Calculated properties

| Formula | Symmetry | System | Functional | Remark | Result |
|---|---|---|---|---|---|
| aqueous cleavage of the Ge-O bond of GeH(GeH3)2-OH (a cluster model of germanium) by F⁻ | - | associative attack at 1 molar etchant, with 3 more water molecules included explicitly | ωB97M-V/SMD//B3LYP-D4 | this method missed its lab check; rough, as its top isn't a saddle | in vacuo electronic energy contribution to the free energy of activation at 25 °C -7.8 kJ mol⁻¹; continuum solvation contribution to ΔG‡ at 25 °C 34.9 kJ mol⁻¹; contribution of the zero-point energy change to the free energy of activation at 25 °C 2.6 kJ mol⁻¹; thermal enthalpy correction to ΔG‡ (excluding ZPE) at 25 °C -0.9 kJ mol⁻¹; activation entropy term −TΔS‡ at 25 °C 57.4 kJ mol⁻¹ |
| LaAlO₃ with the perovskite structure | - | biaxially strained (110) film, ε = 0%, space group C2/c, pseudo-cubic frame with a ≤ b | DFT (PBEsol) | not checked against measurements; its symmetry isn't settled | lattice parameter a 3.777 Å; lattice parameter b 3.777 Å; unit-cell dimension c 3.779 Å; V_f.u. 53.91 Å3; avg. ∠M–X–M (X = anion linking MX₆ octahedra) 168.2 degrees; maximum lattice angle deviation from 90° 0.2 degrees |
| amorphous SiO₂ with a methylated surface, used as a model of SiOCH, having 2.8 Si-CH₃ and 1.4 OH per square nanometer | - | bis(cyclopentadienyl)cobalt adsorbed on a full inhibitor layer of bis(dimethylamino)dimethylsilane (bound by SiMe2(NMe2)2 + H* → SiC4H12N* + C2H7N; 0.7 per nm²), A = 1.45 nm², P = 10 Pa | transition-state theory on optB88-vdW//r²SCAN+rVV10 | not checked against measurements; one patch of a glass that a learned potential made; the slab may have a lower form; with estimated vibrations | log10(equilibrium coverage) of the molecularly adsorbed species at 250 °C, as a fraction of sites and with reactions neglected -5.2 |
| MoN | Pnma | Co migration by the interstitial mechanism, axes b < c < a | optB86b-vdW on r²SCAN geometries | not checked against measurements; the perfect host can distort, which makes this less sure | migration energy along [010] 3.14 eV; 3D migration barrier 3.51 eV; solution energy at the highest saddle point, relative to bulk Co 6.72 eV |
| Ti-alloyed polar Pca2₁ Hf₀.₅Zr₀.₅O₂ with Ti on 6.25% of cation sites | - | biaxially strained (0%) (001) film, one Hf₁₅Zr₁₅Ti₂O₆₄ special quasi-random supercell, monodomain state, direction 1 the long axis and direction 3 the polar axis, with P measured from fluorite | DFT (r2SCAN) | not checked against measurements | piezoelectric tensor element e33 -1.86 C/m2; piezoelectric tensor element e31 -3.11 C/m2; piezoelectric tensor element e32 -2.25 C/m2; piezoelectric tensor element e15 -0.55 C/m2; piezoelectric tensor element e24 0.60 C/m2 |
| Si3N4 on GaN(1-100) | - | Si atom (bonded to 4 N at 1.73 to 1.84 Å and 1 H at 1.77 Å; 1.0 Å into the amorphous Si3N4 from the interface) in a stack | PBEsol ΔSCF on HSE06 geometries | atoms' shifts narrowly missed their lab check; one small model of the interface; the frozen core made Si's shifts 12% too large in test molecules | Si 2p XPS peak shift towards higher binding energy from the average position inside the amorphous Si₃N₄ -0.28 eV; initial-state contribution to the Si 2p core-level shift relative to the mean line inside the amorphous Si₃N₄ -0.08 eV; final-state term of ΔE_B(Si 2p) relative to the mean line inside the a-Si₃N₄ -0.20 eV |
| the gas-phase dissociative electron attachment e⁻ + Ta(O)Me2 → TaMe2⁻ + O | - | - | r²SCAN-D4//ωB97X-D3(BJ) | not checked against measurements; a ground state's spin is unsure | thermochemical onset at 0 K 8.13 eV |
| gas-phase reaction Nb(tBu)F4 → NbF4 + tBu | - | - | PBE0-D3(BJ) | not checked against measurements | bond strength as the dissociation enthalpy at T = 298 K 183.9 kJ mol⁻¹; ΔS(298 K, 1 bar) for the reaction 181 J/(mol K) |
| an extra In atom in amorphous SiBCN with 8% H | - | Fermi level at mid-gap | PBEsol on r²SCAN geometries | not checked against measurements; the glass is a bond-switching model; the guest binds to a flaw of the glass in some cells; this method may prefer other sites | ground-state charge state 1 e |
| amorphous oxide with a metal composition of In:Ga:Zn = 3:1:2 | - | O atom (bonded to 3 In and 1 Zn; to 2 In and 1 Zn without the defect; 2.89 Å from the defect) at an O vacancy (charge +2; the missing O was bonded to 1 In and 3 Zn; nearest metals Zn at 2.2 Å, In at 2.3 Å, Zn at 2.5 Å, Zn at 2.5 Å and Zn at 3.4 Å) | DFT (r2SCAN) | such values missed their lab check; a learned potential made the glass | electric quadrupole coupling constant C_Q of the O-17 nucleus 3.69 MHz; η (EFG) 0.59 |
| monoclinic YAl₃N₄ | Cm | Cr_Al defect, ordered alloy, Wyckoff position 2a, coordinated by 4 N at an average distance of 1.95 Å | DD-RSH-CAM | less sure for a partly filled d or f shell; a charge may not be stable; this method missed its lab check | transition level (+1/+3) above E_v 0.25 eV; transition level (+1/+3) below E_c 4.02 eV |
| gas-phase insertion reaction of SiF₂ with PtCl₂(CO)₂ giving Pt(SiClF₂)Cl(CO)₂ | - | - | transition-state theory with Eckart tunneling on CCSD(T)//ωB97X-D3(BJ) | the same calculation in ωB97M-V missed its lab check on rates; a lower saddle may exist; overstated, as the saddle lies below the reactants; may be far slower at low pressure; its basis overbinds saddles with such heavy atoms, so the barrier is probably too low | log₁₀ of the rate coefficient in cm³ molecule⁻¹ s⁻¹ at 100 °C in the high-pressure limit -14.2; log₁₀ of the rate coefficient in cm³ molecule⁻¹ s⁻¹ at 200 °C in the high-pressure limit -14.2; log₁₀ of the rate coefficient in cm³ molecule⁻¹ s⁻¹ at 300 °C in the high-pressure limit -14.2; log₁₀ of the rate coefficient in cm³ molecule⁻¹ s⁻¹ at 400 °C in the high-pressure limit -14.2 |
| polar orthorhombic ZrO₂ (space group 29) with cation-site Sr at 3.12% and compensating O vacancies on 1.56% of the O sublattice | - | stress-free, one Zr₃₁SrO₆₃ SQS, monodomain, 1 = long axis, 3 = polarization direction with fluorite as the nonpolar reference | DFT (PBEsol) | not checked against measurements | stiffness matrix element C44 78 GPa; stiffness matrix element C55 76 GPa; stiffness matrix element C66 108 GPa |
| amorphous InGaZnO4 | - | Zn atom (bonded to 4 O; 3.36 Å from the defect) at an O vacancy holding one H (charge -1; as H on metal; the missing O was bonded to 1 Ga and 2 Zn; nearest metals Ga at 1.8 Å, Zn at 2.1 Å, In at 2.5 Å, Zn at 3.0 Å and Zn at 3.4 Å) | DFT (r2SCAN) | such values missed their lab check; a learned potential made the glass; metals trap two of the electrons, and in HSE06 such forms are almost never as stable as charge +1; includes a lasting rearrangement of the glass | ⁶⁷Zn quadrupole coupling constant (C_Q) -21.4 MHz; η (EFG) 0.83 |
| the gas-phase dissociative ionization e⁻ + MoF5(NHMe) → MoF5 + NHMe⁺ (rearranged) + 2 e⁻ | - | - | ωB97M-V//ωB97X-D3(BJ) | not checked against measurements | thermochemical onset at 0 K 7.92 eV |
| an O vacancy with added 2 F near the interface of orthorhombic Hf0.5Zr0.5O2(100) on amorphous SiO2 | - | 0.3 Å into the orthorhombic Hf0.5Zr0.5O2 from interface 1 | TASK | one site in one model; shallow levels aren't counted | favoured charge state with the Fermi level at the valence band edge of orthorhombic Hf₀.₅Zr₀.₅O₂ 1 e; thermodynamically stable charge state at E_F = E_CBM of orthorhombic Hf₀.₅Zr₀.₅O₂ 0.00 e |